Relaxed structures from a DFT study of Ba in place of Pb at the head-to-tail 90° domain wall on (101) in tetragonal PbTiO3

They can include metastable forms and reference structures, such as a clean host or a free molecule. Learned potentials proposed many of the starting structures, and made any amorphous part.

The defect with the wall at one place (BaO156Pb51Ti52), relaxed in r2SCAN+rVV10:
260
Lattice="5.7218 7.7498 0 -5.7218 7.7498 0 2.8701 -0.0001 37.0891" pbc="T T T"
O 1.326 1.938 0.392
O 1.326 5.813 0.393
O 1.326 9.688 0.392
O 1.326 13.563 0.392
O -1.525 5.813 0.45
O 4.197 5.813 0.45
O -1.525 9.688 0.45
O 4.197 9.688 0.45
O -0.076 3.876 1.816
O -0.076 7.751 1.817
O 5.646 7.751 1.816
O -0.076 11.625 1.816
Ti -0.266 1.938 2.073
Ti -0.266 5.813 2.073
Ti -0.265 9.688 2.073
Ti -0.266 13.563 2.073
Pb 2.498 3.876 2.203
Pb -3.224 7.751 2.203
Pb 2.498 7.751 2.203
Pb 2.498 11.625 2.203
O 1.273 1.938 3.251
O -1.588 5.813 3.265
O 1.273 5.813 3.251
O 4.134 5.813 3.265
O -1.588 9.688 3.265
O 1.273 9.688 3.251
O 4.134 9.688 3.265
O 1.273 13.563 3.251
O 2.587 3.876 4.668
O -3.135 7.751 4.668
O 2.587 7.751 4.668
O 2.587 11.625 4.668
Ti -3.386 5.813 4.936
Ti 2.336 5.813 4.936
Ti -3.386 9.688 4.936
Ti 2.336 9.688 4.936
Pb -0.641 3.876 5.047
Pb -0.641 7.751 5.047
Pb 5.08 7.751 5.047
Pb -0.641 11.626 5.047
O 1.027 1.938 6.114
O -1.826 5.813 6.108
O 1.027 5.813 6.114
O 3.895 5.813 6.108
O -1.826 9.688 6.108
O 1.027 9.688 6.114
O 3.895 9.688 6.108
O 1.027 13.563 6.114
O -0.525 3.876 7.533
O -0.525 7.751 7.534
O 5.198 7.751 7.533
O -0.525 11.626 7.533
Ti -0.785 1.938 7.794
Ti -0.785 5.813 7.794
Ti -0.785 9.688 7.794
Ti -0.785 13.563 7.794
Pb 1.958 3.876 7.914
Pb -3.764 7.75 7.912
Pb 1.958 7.751 7.915
Pb 1.958 11.625 7.914
O 0.783 1.939 8.965
O -2.091 5.813 8.975
O 0.783 5.813 8.966
O 3.632 5.814 8.976
O -2.091 9.688 8.975
O 0.783 9.688 8.966
O 3.632 9.688 8.976
O 0.783 13.563 8.965
O 2.079 3.876 10.394
O -3.643 7.751 10.392
O 2.078 7.751 10.394
O 2.079 11.626 10.394
Ti 1.82 1.937 10.653
Ti 1.819 5.813 10.656
Ti 1.819 9.688 10.656
Ti 1.82 13.564 10.653
Pb -1.161 3.873 10.772
Pb -1.158 7.75 10.77
Pb 4.56 7.75 10.776
Pb -1.161 11.628 10.772
O 0.513 1.939 11.835
O -2.334 5.813 11.823
O 0.511 5.812 11.834
O 3.386 5.814 11.827
O -2.334 9.688 11.823
O 0.511 9.689 11.834
O 3.386 9.687 11.827
O 0.513 13.562 11.835
O -1.042 3.874 13.252
O -1.035 7.751 13.251
O 4.679 7.75 13.257
O -1.042 11.627 13.252
Ti -1.292 5.813 13.512
Ti 4.426 5.813 13.521
Ti -1.292 9.688 13.512
Ti 4.426 9.688 13.521
Pb 1.444 3.859 13.62
Pb -4.277 7.75 13.632
Pb 1.444 7.75 13.632
Pb 1.444 11.642 13.62
O 0.269 1.94 14.688
O -2.607 5.818 14.687
O 0.274 5.809 14.681
O 3.109 5.815 14.699
O -2.607 9.683 14.687
O 0.275 9.692 14.681
O 3.109 9.686 14.699
O 0.269 13.561 14.688
O 1.586 3.869 16.1
O -4.149 7.75 16.1
O 1.572 7.75 16.126
O 1.586 11.632 16.1
Ti 1.373 1.935 16.387
Ti 1.376 5.791 16.351
Ti 1.377 9.71 16.351
Ti 1.373 13.566 16.387
Pb 4.118 3.88 16.479
Pb -1.618 7.751 16.466
Pb 4.134 7.751 16.464
Pb 4.118 11.621 16.479
O -2.813 5.821 17.519
O 2.901 5.832 17.526
O -2.813 9.68 17.519
O 2.901 9.669 17.526
O 0.032 1.941 17.572
O 0.051 5.819 17.568
O 0.051 9.682 17.568
O 0.032 13.56 17.572
O 4.268 3.877 18.917
O -1.416 7.75 18.938
O 4.292 7.75 18.944
O 4.268 11.624 18.917
Ba 1.467 7.75 19.123
Ti -1.388 5.801 19.209
Ti 4.353 5.812 19.216
Ti -1.388 9.7 19.209
Ti 4.353 9.689 19.216
Pb -4.207 7.75 19.342
Pb 1.524 3.867 19.352
Pb 1.524 11.634 19.352
O 2.857 1.94 20.38
O -0.015 5.776 20.382
O 2.893 5.779 20.41
O 5.743 5.805 20.374
O -0.015 9.725 20.382
O 2.893 9.722 20.41
O 5.743 9.696 20.374
O 2.857 13.561 20.38
O 1.508 3.87 21.795
O 1.518 7.75 21.847
O 7.229 7.75 21.778
O 1.508 11.631 21.795
Ti 1.739 1.942 22.068
Ti 1.761 5.83 22.061
Ti 1.761 9.671 22.061
Ti 1.739 13.559 22.068
Pb -0.998 3.888 22.171
Pb -0.992 7.75 22.183
Pb 4.718 7.75 22.184
Pb -0.998 11.613 22.171
O 3.058 1.935 23.24
O 0.188 5.801 23.233
O 5.913 5.821 23.236
O 0.188 9.7 23.233
O 5.913 9.68 23.236
O 3.058 13.566 23.24
O 3.058 5.812 23.255
O 3.058 9.689 23.255
O -1.117 7.75 24.65
O 4.599 3.877 24.661
O 4.595 7.75 24.656
O 4.599 11.624 24.661
Ti -0.866 5.811 24.917
Ti 4.849 5.812 24.922
Ti -0.866 9.69 24.917
Ti 4.849 9.689 24.922
Pb 2.109 3.878 25.038
Pb -3.612 7.75 25.041
Pb 2.106 7.751 25.035
Pb 2.109 11.623 25.038
O 3.286 1.935 26.09
O 0.438 5.812 26.1
O 3.286 5.814 26.096
O 6.158 5.815 26.101
O 0.438 9.688 26.1
O 3.286 9.687 26.096
O 6.158 9.686 26.101
O 3.286 13.566 26.09
O 1.978 3.875 27.515
O 1.976 7.75 27.521
O 7.698 7.75 27.516
O 1.978 11.626 27.515
Ti 2.232 1.939 27.775
Ti 2.231 5.814 27.778
Ti 2.231 9.687 27.778
Ti 2.232 13.562 27.775
Pb -0.512 3.875 27.895
Pb -0.513 7.75 27.896
Pb 5.21 7.751 27.896
Pb -0.512 11.626 27.895
O 0.662 5.811 28.948
O 6.385 5.813 28.948
O 0.662 9.69 28.948
O 6.385 9.688 28.948
O 3.537 1.938 28.958
O 3.537 5.812 28.96
O 3.537 9.689 28.96
O 3.537 13.563 28.958
O 5.077 3.876 30.373
O -0.644 7.75 30.371
O 5.077 7.75 30.373
O 5.077 11.625 30.373
Ti -0.392 5.813 30.634
Ti 5.33 5.813 30.634
Ti -0.392 9.688 30.634
Ti 5.33 9.688 30.634
Pb 2.589 3.876 30.751
Pb -3.133 7.75 30.75
Pb 2.589 7.75 30.751
Pb 2.589 11.625 30.751
O 3.762 1.938 31.806
O 0.917 5.813 31.814
O 3.762 5.813 31.806
O 6.639 5.813 31.814
O 0.917 9.688 31.814
O 3.762 9.688 31.806
O 6.639 9.688 31.814
O 3.762 13.563 31.806
O 2.454 3.875 33.229
O 2.454 7.75 33.23
O 8.175 7.75 33.229
O 2.454 11.625 33.229
Ti 2.695 1.938 33.491
Ti 2.695 5.813 33.491
Ti 2.695 9.688 33.491
Ti 2.695 13.563 33.491
Pb -0.04 3.875 33.601
Pb -0.04 7.75 33.602
Pb 5.682 7.75 33.601
Pb -0.04 11.625 33.601
O 4.009 1.938 34.675
O 1.132 5.813 34.658
O 4.009 5.813 34.676
O 6.854 5.813 34.658
O 1.132 9.688 34.658
O 4.009 9.688 34.676
O 6.854 9.688 34.658
O 4.009 13.563 34.675
O 5.529 3.876 36.068
O -0.192 7.75 36.068
O 5.529 7.75 36.068
O 5.529 11.625 36.068
Ti -0.014 5.813 36.345
Ti 5.707 5.813 36.345
Ti -0.014 9.688 36.345
Ti 5.707 9.688 36.345
Pb 2.966 3.875 36.43
Pb -2.756 7.75 36.43
Pb 2.965 7.75 36.43
Pb 2.966 11.625 36.43
